Task: estimate the PBE0-D3(BJ)//ωB97X-D3(BJ) result for the gas-phase ligand exchange Si(CH3)3(N(CH3)2) + SiH3N(CH3)2 → Si(CH3)2(N(CH3)2)2 + SiH3CH3 (remark: not checked against measurements).
Answer: reaction enthalpy at 298 K -19.7 kJ/mol

Task: estimate the RPBE//PBE0-D3(BJ) result for the gas-phase reaction NHNH → H2 + N2 (remark: not checked against measurements).
Answer: reaction enthalpy at 298 K -185.6 kJ/mol

Q: What does PBE0-D3(BJ) give for the gas-phase reaction CHF3 → CF2 + HF (remark: not checked against measurements)?
A: The reaction enthalpy at 298 K is 251.6 kJ/mol and the reaction entropy at 298 K and 1 bar is 155 J/(mol K).

Q: What does RPBE//PBE0-D3(BJ) give for the gas-phase reaction Cu(hfac)2 → Cu(hfac) + hfac (hfac: hexafluoroacetylacetonate) (remark: not checked against measurements)?
A: The reaction enthalpy at 298 K is 260.7 kJ/mol.